First-principles data

Calculations on melt-quenched amorphous In2O3–Ga2O3–SiO2 (47.8 mol% In2O3, 26.1 mol% Ga2O3, 26.1 mol% SiO2) with r²SCAN+rVV10 (remark: a learned potential made the glass) yield a density of 5.629 g/cm³, a Young's modulus of 97.6 GPa, a mean coordination of the cations of 5.03, a mean bond length of 2.015 Å and a formation energy of -2.04 eV/atom.

With r²SCAN+rVV10, we obtain for melt-quenched amorphous HfO2-SiO2-Al2O3-TeO2 (molar ratio 80:9.2:2.6:8.2) (remark: a learned potential made the glass) a density of 8.201 g/cm³, a Young's modulus of 135 GPa, a mean coordination of the cations of 5.95, a mean bond length of 2.061 Å and a formation energy of -3.41 eV/atom.

With r²SCAN+rVV10, we obtain for amorphous Si59Sr33Ca8 oxynitride with 49% N (remark: a learned potential made the glass) a density of 3.475 g/cm³, a Young's modulus of 92.1 GPa, a mean coordination of the cations of 5.01, a mean bond length of 2.182 Å and a formation energy of -2.21 eV/atom.

Calculations on amorphous Co77Ta17Si6 with r2SCAN (remark: a learned potential made the glass) yield a density of 10.73 g/cm³, a mean coordination of 12.4, a mean bond length of 2.578 Å and a formation energy of 0.00182 eV/atom.

Calculations on a-Ti52B30Al18 with r2SCAN (remark: a learned potential made the glass) yield a density of 4.096 g/cm³, a mean coordination of 11.5, a mean bond length of 2.641 Å and a formation energy of -0.355 eV/atom.

Calculations on melt-quenched amorphous Hf0.65Y0.35O0.87N0.63 with r²SCAN+rVV10 (remark: a learned potential made the glass) yield a density of 8.194 g/cm³, a Young's modulus of 130 GPa, a mean coordination of the cations of 5.80, a mean bond length of 2.195 Å and a formation energy of -2.88 eV/atom.

Calculations on melt-quenched amorphous In2O3–Ga2O3–Al2O3–SnO2 (44.3 mol% In2O3, 16.5 mol% Ga2O3, 13 mol% Al2O3, 26.1 mol% SnO2) with r²SCAN+rVV10 (remark: a learned potential made the glass) yield a density of 5.982 g/cm³, a Young's modulus of 109 GPa, a mean coordination of the cations of 5.32, a mean bond length of 2.053 Å and a formation energy of -2.02 eV/atom.

With r²SCAN+rVV10, we obtain for melt-quenched amorphous Al2O3-Bi2O3 (molar ratio 50:50) (remark: a learned potential made the glass) a density of 6.363 g/cm³, a Young's modulus of 70.3 GPa, a mean coordination of the cations of 4.62, a mean bond length of 2.042 Å and a formation energy of -2.25 eV/atom.